DFT results

Compound  Symmetry  System  Theory  Remark  Result
clean Ta(110)  -  ordered monolayer of the carboxylic acid C12H24O3 (R-COOH → RCOO* + ½ H2, R = 11-hydroxyundecyl), packing density 3.72 molecules/nm², 2 per supercell  r2SCAN+rVV10 on rev-vdW-DF2 geometries  not checked against measurements; a carboxylate has bent over, and binds through its carbon too  average reaction energy per adsorbate (uncoated surface and gas as reference, negative = favourable) -4.85 eV
α-quartz silica  #154  boron–zirconium complex (B_{Si}–Zr_{Si}), charge 0, spin 1/2, about C1 symmetry, nucleus: Si with 4 O at 1.61 to 1.63 Å, 3.9 Å from the atom with the most spin  PBEsol on HSE06 geometries  the isotropic part lacks core polarization  ²⁹Si isotropic hf coupling (Axx + Ayy + Azz)/3 1.40 MHz; A_dip(²⁹Si) (A∥ = A_iso + 2A_dip) -0.17 MHz
Ta4N5  I4/m  Cr on Ta's site  optB86b-vdW on r2SCAN geometries  not checked against measurements  heat of solution of chromium (references: bulk Cr and bulk Ta) 1.87 eV
w-aluminum nitride  -  hafnium–titanium complex (Hf_{Al}–Ti_{Al}), charge 0, spin 1, about C1 symmetry, nucleus: N with 2 Al at 1.82 to 1.85 Å, 1 Hf at 2.02 Å and 1 Ti at 2.02 Å, 2.02 Å from the atom with the most spin  r2SCAN on HSE06 geometries  -  site spin magnetisation (Voronoi-cell integration) 0.080 electrons
an extra Mg atom in amorphous Na2Si2O5  -  charge 0, mean over cells' lowest sites  r2SCAN+rVV10 on r2SCAN geometries  not checked against measurements; a learned potential made the glass  E_sol vs. bulk Mg -0.32 eV; incorporation energy relative to an isolated Mg atom -2.14 eV
otherwise hydrogen-terminated Si(001) 2x1 surface  -  reaction SnH2* → Sn* + H2(g) (elimination from an adsorbed fragment; the group's H leaves with one of its own H atoms) bridging the two atoms of one dimer (Si and Si), lateral cell area of 2.36 nm²  r2SCAN+rVV10  not checked against measurements  reaction energy ΔEr to the isolated products 0.34 eV
the reaction TiCl4* → TiCl3* + Cl* on Al-terminated Al3Ti(110) precovered with 5.7 C2H5 per nm²  -  1.4 nm² cell  harmonic transition-state theory on r2SCAN+rVV10//rev-vdW-DF2  the same calculation in rev-vdW-DF2 missed its lab check on clean surfaces' barriers; the program warned about an electronic state; the layer rearranges into a higher form than its reference, and a lower one may exist; only an estimate, as no saddle converged; may be too fast, as any rise to the separated fragments isn't counted  lg(k_fwd/s⁻¹) at 200 °C 2.2; lg(k_fwd/s⁻¹) at 300 °C 4.1; lg(k_fwd/s⁻¹) at 400 °C 5.4; log10 of the reactive sticking probability at 300 °C, assuming no blocking by the layer -8.7
the reaction CH3NH2* → CH3NH* + H* on Pt(111)  -  -  r2SCAN+rVV10//rev-vdW-DF2  not checked against measurements  ΔE_rxn (species adsorbed separately) 0.44 eV